DFT results

hexagonal NbB₂ / DFT (PBEsol) / basal-plane ρλ 6.185 10⁻¹⁶ Ω m² / c-axis resistivity scaling figure of merit (ρ_0λ) 5.823 10⁻¹⁶ Ω m²
TiMo₂ [No. 139], in the WMo₂ lattice / DFT (PBEsol) / basal-plane ρλ 5.954 10⁻¹⁶ Ω m² / c-axis resistivity scaling figure of merit (ρ_0λ) 13.17 10⁻¹⁶ Ω m²
hexagonal PdTe, biaxially strained by +1.5% in the (0001) plane / r2SCAN meta-GGA / basal-plane ρλ 12.04 10⁻¹⁶ Ω m² / c-axis resistivity scaling figure of merit (ρ_0λ) 6.919 10⁻¹⁶ Ω m² / E_strain 4.896 meV atom⁻¹ / half-trace of the in-plane stress tensor (compression negative) 2.389 GPa
rocksalt LaS [No. 225], biaxially strained by +3% in the (001) plane / r2SCAN meta-GGA / basal-plane ρλ 12.59 10⁻¹⁶ Ω m² / c-axis resistivity scaling figure of merit (ρ_0λ) 10.86 10⁻¹⁶ Ω m² / E_strain 28.55 meV atom⁻¹ / half-trace of the in-plane stress tensor (compression negative) 5.454 GPa